Simulation summary

1. manganese-doped Si3Ge (P-4m2) containing 7.5×10²⁰ cm⁻³ of substitutional Mn_Si (2.08% of that sublattice), ordered alloy host, neutral dopants in a periodic supercell, site with 2 Si and 2 Ge neighbors, lattice fixed at undoped r2SCAN values, C2v site, without spin-orbit coupling: HSE06 on r2SCAN geometries (remark: not checked against measurements; another form is close in energy, and other methods may prefer it; its carriers are neither clearly free nor bound) change in CBM energy due to doping, with the host atom cores as reference 0.066 eV, CBM spectral weight 93 %, fraction of the conduction band edge state on manganese 1.8 %
2. SiC (polytype 3C, space group F-43m, dopant Tl, Si-site dopant occupancy 3.12%, concentration 1.5×10²¹ cm⁻³), periodically repeated neutral dopants, lattice constants fixed at the undoped r2SCAN values, no SOC: HSE06 on r2SCAN geometries (remark: not checked against measurements; its carriers are neither clearly free nor bound) change in CBM energy due to doping, with the host atom cores as reference 0.154 eV, CBM spectral weight 94 %, fraction of the conduction band edge state on thallium 3.1 %, exchange splitting of the conduction band minimum (minority minus majority spin) 0.009 eV
3. diamond-structure Si (Fd-3m) in which Mn replaces 1.56% of the atoms (N_Mn = 7.7×10²⁰ cm⁻³), ordered doping, neutral -43m-symmetry centers, lattice parameters constrained to undoped r2SCAN values, excluding spin-orbit coupling: DFT (r2SCAN) (remark: not checked against measurements) change in CBM energy due to doping, with the host atom cores as reference 0.054 eV, CBM spectral weight 88 %, fraction of the conduction band edge state on manganese 11 %, exchange splitting of the conduction band minimum (minority minus majority spin) -0.105 eV
4. β-phase Ga2O3 (C2/m) at a doping level of 3.2×10²¹ cm⁻³ (I substituting for 5.56% of the O atoms), neutral-dopant supercell, site adjacent to 3 Ga atoms (1 on tetrahedral sites), cell held at the pristine r2SCAN lattice, spin-orbit coupling omitted: TASK on r2SCAN geometries (remark: not checked against measurements) change in CBM energy due to doping, with the host atom cores as reference -0.103 eV, CBM spectral weight 83 %, fraction of the conduction band edge state on iodine 2.1 %
5. hexagonal 2H-MoS2 (P63/mmc) with Mo sites 4.17% occupied by Hf (7.7×10²⁰ dopants/cm³), layered bulk crystal, periodic neutral dopants, pristine r2SCAN+rVV10 cell, no SOC: HSE06 on r2SCAN+rVV10 geometries (remark: not checked against measurements) change in CBM energy due to doping, with the host atom cores as reference 0.046 eV, CBM spectral weight 95 %, fraction of the conduction band edge state on hafnium 0.3 %